DFT results

## Zr-substituted wurtzite AlN (cation-site fraction 6.25%) with compensating cation vacancies (cation-site fraction 2.08%), (0001) film, in-plane biaxial strain -1%, a single quasi-random Al<sub>44</sub>Zr<sub>3</sub>N<sub>48</sub> configuration
DFT (PBEsol) results
remark: not checked against measurements
a-axis lattice constant: 3.126 Å
lattice parameter c: 4.997 Å

## calcium silver germanide (CaAg<sub>2</sub>Ge<sub>2</sub>) (I4/mmm)
DFT (r2SCAN) results
cell parameter a: 4.317 Å
c: 10.925 Å
expt.: a = 4.33, c = 10.93 Å (ThCr2Si2 type)